First-principles data

Calculations on a hafnium atom occupying a silicon lattice site in 4H-SiC (neutral defect on a quasi-cubic Si site of the 4H lattice) with HSE06 (remark: from a small supercell, whose images affect the defect strongly) yield a smallest eigenvalue of the on-site force-constant matrix of Hf of 24.9 eV/Å², a middle eigenvalue of the on-site force-constant matrix of Hf of 30.4 eV/Å² and an on-site force constant of Hf along the stiffest direction of 30.4 eV/Å².

With PBEsol, we obtain for Hf on B's site in BN (F-43m) (charge +1) (remark: from a small supercell, whose images affect the defect strongly) a Hf self-force constant (same in all directions) of 45.5 eV/Å².

Calculations on a hafnium substitutional in alpha-Ge (charge-neutral defect, Hf relaxed from the lattice site to an interstitial-like position next to a vacancy) with r2SCAN (remark: rough, as its electronic state depends on the k-points) yield a smallest eigenvalue of the on-site force-constant matrix of Hf of 9.5 eV/Å², a middle eigenvalue of the on-site force-constant matrix of Hf of 12.6 eV/Å² and an on-site force constant of Hf along the stiffest direction of 13.5 eV/Å².